Q: What does r²SCAN molecular dynamics give for the recoil ejection of HfF3 from the surface of reconstructed bare monoclinic HfO<sub>2</sub>(001) with O then replaced by 2 F at 2.8 per nm² (30.52 eV recoil along the outward surface normal applied to HfF<sub>3</sub> as a unit, bridging ligands included, 4 Hf-O and 3 F-Hf surface bonds, Hf 1.60 Å beneath the topmost atom, 1.06 nm² supercell, T = 0 K, single MD trajectory)?
A: The normal translational energy of HfF<sub>3</sub> at t = 227.13 fs is 3.03 eV and the normal translational energy of HfF<sub>3</sub> at t = 260.18 fs is 2.60 eV.